DFT results

compound, space group, case, method, remark, result
hexagonal BN, -, "complex formed by a substitutional C impurity at the B site and the N vacancy (CB–VN), at the measured lattice, charge +1, spin 1/2, about C2v symmetry, nucleus: C with 2 N at 1.32 Å, part of the defect and with the most spin", PBEsol on HSE06 geometries, -, "isotropic HFCC for ¹³C 542 MHz; dipolar part of the ¹³C hyperfine interaction, (A∥ − A_iso)/2 48.6 MHz; local spin population from Voronoi analysis 0.538 electrons"
a-In-Ga-O (cation ratio In:Ga = 3:1), -, "O atom (bonded to 4 In; 3.55 Å from the defect) (the higher in coupling of 2 such) at interstitial H (charge +1; as a hydroxyl; nearest metals In at 2.4 Å, In at 2.4 Å, In at 2.8 Å, In at 2.9 Å and In at 2.9 Å)", LAK on r2SCAN geometries, such values missed their lab check; a learned potential made the glass, ¹⁷O C_Q -1.31 MHz
monoclinic HfO2, P21/c, "Ca on Hf's site next to a vacancy of O, in its lowest form at each charge", HSE06, the supercell may bias an open shell's anisotropy; not checked against measurements, "formation enthalpy change ΔHf of the defect (q = -1, EF = E_VBM) at -1.5% hydrostatic volumetric strain 115 meV; formation enthalpy change ΔHf of the defect (q = -1, EF = E_VBM) at +1.5% hydrostatic volumetric strain -101 meV; change in defect formation energy at -2% biaxial strain in the (001) plane for charge state -1, with the Fermi level at the VBM 196 meV; change in defect formation energy at +2% biaxial strain in the (001) plane for charge state -1, with the Fermi level at the VBM -212 meV; ΔE^f (q = -1, EF = Ev, σ ∥ [100], ε = -1%) 75 meV; ΔE^f (q = -1, EF = Ev, σ ∥ [100], ε = +1%) -78 meV"
AlP, "F-43m, cubic", "decohesion between adjacent (111) planes, cut between atomic planes 2.37 Å apart, with Al outermost on one side and P on the other", r2SCAN, on a k-mesh that may miss the band edges, calculated energy gap Eg with the separation across the cleavage plane rigidly increased by 1.05 Å 0.76 eV; calculated energy gap Eg with the separation across the cleavage plane rigidly increased by 1.4 Å 0.38 eV; calculated energy gap Eg with the separation across the cleavage plane rigidly increased by 1.9 Å 0.20 eV; calculated energy gap Eg with the separation across the cleavage plane rigidly increased by 2.6 Å 0.18 eV; calculated energy gap Eg with the separation across the cleavage plane rigidly increased by 3.6 Å 0.06 eV
bare (100)-oriented TiN surface, -, "ordered monolayer of the phosphonic acid C18H39O3P (R-PO(OH)2 → RPO3H* + ½ H2, R = octadecyl)", optB88-vdW on rev-vdW-DF2 geometries, this kind of calculation missed its lab check, "energetically most favorable coverage on a per-molecule basis (out of 3.2, 3.74 and 4.48) 4.48 molecules/nm²"
bixbyite In2O3, "Ia-3, cubic", "complex formed by a substitutional N impurity at the O site and a substitutional Ti impurity at the In site (NO–TiIn), charge +1, spin 1/2, on the In site with 6 O at a mean 2.19 Å, about C1 symmetry, nucleus: N with 1 Ti at 2.02 Å and 3 In at 2.21 to 2.50 Å, part of the defect and with the most spin", HSE06, this charge is never the stable one, ¹⁴N A-tensor eigenvalue of smallest magnitude -12.9 MHz; ¹⁴N HFC principal value Aii (second largest in magnitude) -13.0 MHz; ¹⁴N HFC tensor principal value of greatest magnitude 95.0 MHz; part of the ¹⁴N hyperfine constant a_iso due to core-electron spin polarization -38.3 MHz
a-In-Ga-O (cation ratio In:Ga = 2:1), -, "O atom (bonded to 3 In and 1 Ga; 2.49 Å from the defect) at an O vacancy (charge +2; the missing O was bonded to 4 In; nearest metals In at 1.8 Å, In at 2.3 Å, In at 2.5 Å, In at 2.8 Å and Ga at 3.5 Å)", r2SCAN, "not checked against measurements; a learned potential made the glass; includes a lasting rearrangement of the glass; without the cell's charged background, about 0.2 eV higher per unit of positive charge; with the core hole its sign may differ", "initial-state chemical shift of the O 1s binding energy from its mean in the defect-free film 0.93 eV; O 1s BE shift (initial state only, same atom, defective minus pristine) 0.32 eV"
Pt(111)/wz-AlN(0001)/Pt(111) heterostructure under short-circuit conditions, -, "8 cation planes thick, fcc Pt strained to fit the film, abrupt single-domain model, with 1/3 N removed for each outermost cation at its top interface, polarized away from the top interface, planes counted from the interface that the polarization points away from", r2SCAN+rVV10, not checked against measurements; an electrode reconstructed, local density of states at the Fermi energy in cation plane 7 0.0029 per eV per cation; local density of states at the Fermi energy in cation plane 8 0.0051 per eV per cation
missing oxygen atom near the interface of o-Hf0.5Zr0.5O2(100) on a-SiO2, -, 1.9 Å into the amorphous SiO2 from interface 1, r2SCAN, one site in one model; shallow levels aren't counted; the defect moves or rebonds away from this site; a nearby site is lower; a lower state of another sort isn't counted, stable charge state with the Fermi level at the VBM of orthorhombic Hf0.5Zr0.5O2 2 e; stable charge state with the Fermi level at the CBM of orthorhombic Hf0.5Zr0.5O2 0.00 e
the reaction AlCl2F* → AlCl2* + F* on Al-terminated NiAl(100), -, -, harmonic transition-state theory on optB88-vdW//rev-vdW-DF2, the same calculation in rev-vdW-DF2 missed its lab check on barriers, "log10(kf/s⁻¹) at 200 °C 8.1; log10(kf/s⁻¹) at 300 °C 9.0; log10(kf/s⁻¹) at 400 °C 9.6; log10 of the site-normalized backward rate constant in s⁻¹ at unit coverages, 300 °C 9.4; reactive sticking coefficient at 300 °C (log10) 0.0"
stibnite Sb2S3, "Pnma, orthorhombic", "substitutional Bi impurity at the S site (BiS), on the 4c site with 3 Sb neighbours at a mean 2.75 Å, with the pure elements as reservoirs", rev-vdW-DF2 with HSE06 band edges, a lower state may be missing; not checked against measurements, defect formation energy E^f for a mid-gap Fermi level 1.51 eV; ground-state defect charge for EF − EV = Eg/2 1 e
aqueous cleavage of the Sn-O bond of Sn(CH3)2(OH)-OSn(OH)2CH3 (a cluster model of a tin-oxo resist) by acid hydrolysis with H3O⁺, -, "3 further explicit waters, etchant at 1 mol/L, hydrolysis", ωB97M-V/SMD//B3LYP-D4, "this method missed its lab check; includes the metal's uptake of water; the metal may hold too few waters; forms with a further bridge, which can be much lower, were left out", "ΔG of the reactant complex vs. separated reactants (25 °C) -31.2 kJ mol⁻¹; relative Gibbs energy of the post-reaction complex (25 °C, separated reactants as zero) -24.7 kJ mol⁻¹"
a shorted capacitor of polar (Pca21) Hf0.5Zr0.5O2 (001) between W(110) electrodes, -, "8 cation planes thick, ordered alloy, bcc W strained to fit the film, single domain, polarization counted from cubic fluorite, with Ge in place of all the outermost cations at its top interface, polarized away from the top interface", LDA on r2SCAN+rVV10 geometries, not checked against measurements; an interface reacted, n-type Schottky barrier shift at the top interface with respect to the stoichiometric case 1.12 eV
an extra Ni atom in amorphous AlN, -, "charge 0, mean over cells", r2SCAN, a learned potential made the glass, "Bader net charge qB of Ni at the initial site of the migration path -0.30 e; net magnetic moment (spin) before the hop 0.0 μ_B; d_min(Ni–X), X = any atom, migration initial state 1.82 Å; strain energy of the amorphous host at the initial state of the hop 1.02 eV"
LaCl3 (10-10), -, "reaction La(en)* + 3 Cl* → La vacancy + LaCl3(en)(g) (en = ethylenediamine) at a top La atom (originally bonded to 8 Cl), 1.96 nm² cell", rev-vdW-DF2//r2SCAN+rVV10, not checked against measurements, energy required for desorption of the etch product 4.32 eV
a-Ga-Zn-O (cation ratio Ga:Zn = 1:1), -, "Zn atom (neighbours O at 1.92, 2.02 and 2.19 Å; nearest metal Zn at 2.78 Å; 2.73 Å from the defect) with the most spin in its sphere at an O vacancy holding one H (charge 0; as H on metal; the missing O was bonded to 1 Ga and 3 Zn; nearest metals Zn at 1.7 Å, Zn at 2.0 Å, Ga at 2.2 Å, Zn at 2.7 Å and Zn at 3.0 Å)", r2SCAN, not checked against measurements; a learned potential made the glass; it may ionize in a larger cell; the isotropic part lacks core polarization; this form is never the stable one in HSE06, Fermi contact term a_iso for ⁶⁷Zn 382 MHz; ⁶⁷Zn HFC tensor principal value of least magnitude 371 MHz; principal ⁶⁷Zn HFCC (middle in magnitude) 374 MHz; ⁶⁷Zn hyperfine principal value (largest in magnitude) 399 MHz